First-principles data

- Ba2OTe (#129): MACE-MPA-0 (machine-learned potential) lowest optical phonon at the zone centre (negative if imaginary) 37.18 cm⁻¹
- AlIn2P2As (#156), (0001) in-plane biaxial strain of -4.5%: DFT (PBEsol) lowest optical phonon at the zone centre (negative if imaginary) 43.82 cm⁻¹, mean lattice thermal conductivity at 300 K 23.57 W/(m K), lattice thermal conductivity across the c axis at 300 K 24.17 W/(m K), lattice thermal conductivity along the c axis at 300 K 22.36 W/(m K), mean lattice thermal conductivity at 300 K with a single isotope of each element 23.62 W/(m K)
- 3R graphite (C): rev-vdW-DF2 lowest optical phonon at the zone centre (negative if imaginary) 854.3 cm⁻¹
- Rb2LiAlF6 (P-3m1): DFT (PBEsol) lowest optical phonon at the zone centre (negative if imaginary) 33.06 cm⁻¹
- YAgO2 (yttrium silver oxide) (#12): MACE-MPA-0 (machine-learned potential) lowest optical phonon at the zone centre (negative if imaginary) 84.83 cm⁻¹
- CuCN (#160): rVV10 lowest optical phonon at the zone centre (negative if imaginary) 184.4 cm⁻¹
- MgRuIrSn (F-43m): DFT (PBEsol) lowest optical phonon at the zone centre (negative if imaginary) 149.5 cm⁻¹, electron-phonon coupling constant λ 0.109, electrons' mean free path at 300 K 33.55 nm
- Sr-Ca-Pt-Mg compound SrCaPt2Mg (#44): DFT (PBEsol) lowest optical phonon at the zone centre (negative if imaginary) 81.52 cm⁻¹
- IrSnTe (P21/c): r2SCAN meta-GGA lowest optical phonon at the zone centre (negative if imaginary) 70.61 cm⁻¹
- ordered TiSi0.5Ge0.5O4 (#119): DFT (PBEsol) lowest optical phonon at the zone centre (negative if imaginary) 121.7 cm⁻¹, mean electronic relative permittivity 5.949, long-wavelength refractive index (mean over directions) 2.439, birefringence (extraordinary less ordinary index) 0.017
- β-WB (#63), under uniaxial strain of +1.2% in the [010] direction: PET-OMat-S (machine-learned potential) lowest optical phonon at the zone centre (negative if imaginary) 148.6 cm⁻¹
- KAuSe2 (potassium gold selenide) (#127), -3% equibiaxial strain in (100), other strain components zero: BEEF-vdW lowest optical phonon at the zone centre (negative if imaginary) 24.53 cm⁻¹